Calculated properties

| Crystal | Symmetry | Case | Method | Remark | Result |
|---|---|---|---|---|---|
| body-centered cubic Ru | - | - | optB88-vdW | doubtful: the cell is unstable against strain in DFT | stiffness matrix element C11 51.26 GPa; stiffness matrix element C12 399.4 GPa; stiffness matrix element C44 175.8 GPa |
| MgMnTe2 | Cm | +1.5% uniaxial strain along [001] | DFT (PBEsol) | - | maximum local spin moment 4.137 μB; elastic strain energy 0.841 meV/atom; uniaxial stress (tension positive) 0.575 GPa |
| SnMgCSe | R3m | -2.4% uniaxial strain along [11-20] | RPBE | - | elastic strain energy 2.904 meV/atom; uniaxial stress (tension positive) -1.730 GPa |
| K2MnS2 | Ibam | on the lattice of Rb2MnS2 | PBE0 | - | computed energy gap 3.32 eV |